amorphous InGaZnO4 (cooled at 3 K/ps), O atom (bonded to 1 In and 2 Ga; 3.27 Å from the defect) at interstitial H (charge +1; as a hydroxyl; nearest metals Zn at 2.3 Å, In at 2.7 Å, In at 2.7 Å, In at 2.8 Å and Zn at 3.0 Å) by DFT (r2SCAN) (remark: not checked against measurements; a learned potential made the glass; without the cell's charged background, about 0.2 eV higher per unit of positive charge; with the core hole its sign may differ) -> initial-state ΔBE(O 1s) vs. the O mean in the defect-free film 0.10 eV, initial-state contribution to the O 1s binding energy shift, referenced to the same atom with no defect present -0.01 eV